Calculated properties

HSEsol gives cuprite Cu₂O a calculated smallest direct gap of 1.907 eV. As measured, it has a band gap of 2.0 eV (0 K). PBE0@PBE predicts that WMoS₃Te (space group No. 156) (-1.5% isotropic strain within the (0001) plane) has a calculated smallest direct gap of 2.373 eV.